DFT results

| Crystal | Case | Functional | Remark | Result |
|---|---|---|---|---|
| wet-chemical oxidation by aqueous ClO⁻ of the Si-Si bond of SiHF-Si on a Si(100)-like edge of a 10-atom Si cage cluster passivated with H | extra explicit H2O: 3, etchant: 1 mol/L, reaction type: multistep oxidation | PBE0-D3(BJ)/SMD//B3LYP-D4 | this method missed its lab check; only the oxidant's O transfer was searched, and its Cl transfer may be much faster | Gibbs free energy of activation ΔG‡ at 25 °C for the greatest climb from the reactants or any previously reached minimum 44.9 kJ mol⁻¹; log10 of the pseudo-first-order Eyring rate constant per bond in s⁻¹ at 25 °C and 1 mol/L etchant 4.9 |
| aqueous oxidation of the Si-Si bond of SiF3-SiH2BH3⁻ (a cluster model of boron-doped silicon) by HO2⁻ | extra explicit H2O: 3, etchant: 1 mol/L, reaction type: multistep oxidation | PBE0-D3(BJ)/SMD//B3LYP-D4 | this method missed its lab check; continuum solvation is poor at so high a charge | Gibbs free energy of activation ΔG‡ at 25 °C for the greatest climb from the reactants or any previously reached minimum 30.2 kJ mol⁻¹; log10 of the pseudo-first-order Eyring rate constant per bond in s⁻¹ at 25 °C and 1 mol/L etchant 7.5 |
| wet chemical oxidation of the Si-Si bond of Si(SiH₃)₂(OH)-SiH₃ (Si cluster model) with aqueous H₂O₂ | 1 M etchant, 4 extra explicit solvent waters, competing path to the lowest found, oxidation in multiple steps | LC-ωPBE-D3(BJ)/SMD//B3LYP-D4 | this method missed its lab check | Gibbs free energy of activation ΔG‡ at 25 °C for the greatest climb from the reactants or any previously reached minimum 113.1 kJ mol⁻¹ |
| hydrolytic Si–C scission aided by NH₃(aq) in the Si(OH)₂F-CH₃ cluster representing a low-k SiCOH dielectric | with 3 extra explicit water molecules and 1 M etchant, via an associative route | ωB97M-V/SMD//B3LYP-D4 | this method missed its lab check | Gibbs free energy of activation ΔG‡ at 25 °C for the greatest climb from the reactants or any previously reached minimum 153.8 kJ mol⁻¹; log10 of the pseudo-first-order Eyring rate constant per bond in s⁻¹ at 25 °C and 1 mol/L etchant -14.1; log10 k_Eyring (second order, per bond, k in L mol⁻¹ s⁻¹, dilute limit, 25 °C) -14.1 |
| oxidation of the In–Sb bond in the InSb cluster model InCl₂(H₂O)-SbH₂ by Br₂ in aqueous solution | extra explicit H2O: 3, etchant: 1 mol/L, reaction type: multistep oxidation | ωB97M-V/C-PCM//B3LYP-D4 | this method missed its lab check; rough, as its top isn't a saddle; the metal has fewer neighbors than in many solids, so may react far more easily than its film; the metal may hold too few waters; ωB97M-V's barriers on metals are below measured ones | Gibbs free energy of activation ΔG‡ at 25 °C for the greatest climb from the reactants or any previously reached minimum 26.6 kJ mol⁻¹; log10 of the pseudo-first-order Eyring rate constant per bond in s⁻¹ at 25 °C and 1 mol/L etchant 8.1 |
| Si–N bond cleavage in Si(CH₂SiH₃)(OH)₂-NHSiH₃ (a cluster model of SiCN) by aqueous F⁻ in the presence of NH₄⁺ | microsolvated by 3 additional H2O, c(preassociated etchant) = 1 mol/L, associative path | ωB97M-V/C-PCM//B3LYP-D4 | this method missed its lab check; ωB97M-V's Si-N barriers are far below those from measured etch rates | Gibbs free energy of activation ΔG‡ at 25 °C for the greatest climb from the reactants or any previously reached minimum 55.6 kJ mol⁻¹; log10 k (Eyring, per bond, k in s⁻¹, 25 °C, 1 M preassociated etchant) 3.0 |
| breaking of the Si-O bond in Si(OH)F₂-OH with H₂F₃⁻ as the aqueous etching species | with 3 extra explicit water molecules and 1 M etchant, via an associative route | PBE0-D3(BJ)/SMD//B3LYP-D4 | this method missed its lab check | Gibbs free energy of activation ΔG‡ at 25 °C for the greatest climb from the reactants or any previously reached minimum 31.2 kJ mol⁻¹; log10 of the pseudo-first-order Eyring rate constant per bond in s⁻¹ at 25 °C and 1 mol/L etchant 7.3 |
| the aqueous cleavage of the Si-N bond of Si(NHSiH3)2(NH2)-NH2 (a cluster model of silicon nitride) by two HF | 3 further explicit waters, etchant at 1 mol/L, its parts already together, associative path | LC-ωPBE-D3(BJ)/SMD//B3LYP-D4 | this method missed its lab check; ωB97M-V's Si-N barriers are far below those from measured etch rates | Gibbs free energy of activation ΔG‡ at 25 °C for the greatest climb from the reactants or any previously reached minimum 39.6 kJ mol⁻¹; log10 k (Eyring, per bond, k in s⁻¹, 25 °C, 1 M preassociated etchant) 5.8 |